AlZr4C3(0001) slab (#194)
functional: r²SCAN
surface energy: 1.93 J/m²